DFT results

* S adsorbed on clean Ge(100)-p(2×2) with tilted dimers, 1.6 atoms/nm², removal of one surface atom as Ge(g), 1.28 nm^2 surface supercell: r2SCAN+rVV10 (remark: not checked against measurements; a rebuilt layer, which a real surface needn't reach; an upper bound) ΔE_rem (minimum over sites found, any ligands supplied by the surface) 4.56 eV
* cubic boron nitride, hydrogen at an interstitial site (H_i), M_tot = 1 μ_B at q = 0, M_tot = 0 μ_B at q = -1, metastable state at q = 0: DD-r2SCAN acceptor ionization energy (-/0) 4.20 eV, trap depth Ec − Et (-/0) 2.48 eV
* polar tetragonal (P4mm) KNbO3(001) slab between the (001) faces of two short-circuited rhodium electrodes, thickness 16 cation planes, terminations NbO2 (bottom) and KO (top), fcc Rh strained to fit the film, abrupt monodomain, upward polarization reached by spontaneous reversal of an initially downward one, plane 1 at the bottom interface: r2SCAN+rVV10 (remark: not checked against measurements) layer-averaged cation Bader charge (cation layer 13) 2.84 e, layer-averaged cation Bader charge (cation layer 14) 0.83 e, layer-averaged cation Bader charge (cation layer 15) 2.81 e, layer-averaged cation Bader charge (cation layer 16) 0.78 e
* bare Mo(110) surface, band of the symmetric N-C stretch of CH3 bonded to N (one mode per cell) at the reacting site before the step NMe2* → NMe* + CH3* (earlier: NMe2 is adsorbed alone), supercell cross-section 1.1 nm²: r2SCAN+rVV10 (remark: such values missed their lab check in r2SCAN+rVV10) harmonic frequency ω 915 cm^-1, harmonic vibrational frequency upon H-to-D isotopic substitution 789 cm^-1
* gas-phase dissociation MoO2(NH2)(iPr-amd)⁺ → MoO2(NH2)⁺ + iPr-amd, iPr-amd: N,N'-diisopropylacetamidinato: ωB97M-V//ωB97X-D3(BJ) (remark: not checked against measurements) dissociation energy D_0 4.68 eV
* Mo(NH2)(PF3)4 adsorbed on the Mo/N-terminated (001) surface of β-Mo2N: rev-vdW-DF2 (remark: this method missed its lab check; some starts fell apart, so it may be short-lived) formation energy relative to Mo(s), HF(g), PH3(g), NH3(g) and H2(g) -10.95 eV
* aqueous SiF3-Ge(SiH3)3 + OH⁻ reaction (Si–Ge cleavage, SiGe cluster model), 3 additional explicit water molecules, 1 M etchant, associative mechanism: ωB97M-V/SMD//B3LYP-D4 (remark: this method missed its lab check; no saddle was found, so a constrained structure stands in for it) free energy of TS1 (Si–O formation with H transfer) relative to the isolated reactants at 25 °C 33.6 kJ mol⁻¹
* Ni(CH2CHCH2)2 adsorbed on Si-terminated NiSi2(111) precovered with 15.6 Ni per nm², 1.15 nm² cell: rev-vdW-DF2 (remark: an adsorbed state may be short-lived) C–H bond length in the adsorbate 1.14 angstrom
* As-substituted ZnO (P63mc, Zn-site dopant fraction 2.78%, dopant concentration 1.2×10²¹ cm⁻³), neutral dopant superlattice, lattice fixed at the undoped r2SCAN value, Cs site, without SOC: TASK on r2SCAN geometries (remark: not checked against measurements; another form is close in energy, and other methods may prefer it) Fermi energy EF above the conduction-band minimum (CBM) 0.970 eV
* single Mg adatom on the bare wurtzite ZnO(10-10) surface: transition-state theory on r2SCAN+rVV10 (remark: this method missed its lab check on barriers; the adatom is metastable, as it's lower once it enters or rearranges the surface) single-path hopping rate in the second most favourable direction at 25 °C 2.6e-10 s⁻¹, single-path hopping rate in the second most favourable direction at 100 °C 1.2e-05 s⁻¹, single-path hopping rate in the second most favourable direction at 250 °C 2.8 s⁻¹, single-path hopping rate in the second most favourable direction at 400 °C 2600 s⁻¹
* amorphous oxide with a metal composition of In:Ga:Zn = 1:3:2, O atom (neighbours Ga at 1.83 Å (which has 4 O), Ga at 1.86 Å (4 O), Zn at 1.99 Å (4 O)), quenched structure 8, no defects, broadening of 1 eV, energy axis shifted so the ZnO peak matches experiment: r2SCAN with half a core hole (remark: such values missed their lab check; a learned potential made the glass) E_onset (O K-edge, σ = 0.25 Mb) 532.80 eV, normalized first moment of the O K-edge XAS spectrum over 528–548 eV 539.31 eV, energy of the 1st of 3 peaks in the oxygen K-edge X-ray absorption spectrum 534.9 eV, energy of the 2nd of 3 peaks in the O K-edge XANES 537.4 eV, energy of the 3rd of 3 peaks in the O K-edge XAS spectrum 544.4 eV
* non-crystalline In-Zn oxide of metal composition In:Zn = 5:1, O atom (bonded to 3 In and 1 Zn; 2.91 Å from the defect) at an O vacancy with one H 4.1 Å away (charge +1; as H on metal; the missing O was bonded to 4 In; the metals nearest to the vacant site are In at 2.2 Å, In at 2.3 Å, In at 2.5 Å, In at 2.7 Å and Zn at 2.9 Å): DFT-r2SCAN (remark: such values missed their lab check; a learned potential made the glass) C_Q(¹⁷O) 5.11 MHz, EFG asymmetry parameter η 0.21